Calculated properties

crystal & case & functional & remark & band velocity at the Fermi surface normalized to the undoped band's (corrected for the dopant array's band folding) & fraction of spectral weight remaining in the unfolded band at the Fermi surface (FS) [%] & Cl contribution to the band at the Fermi level [%] & replaced-atom character of the undoped band at the Fermi surface [%] \\
\hline
HfS2 (P-3m1) with Cl on 2.08% of the S sites (6.2×10²⁰ cm⁻³) & bulk layered crystal, periodic array of neutral dopants, at the undoped r2SCAN+rVV10 lattice, no spin-orbit coupling & LAK on r2SCAN+rVV10 geometries & not checked against measurements & 0.96 & 86 & 0.3 & 0.4 \\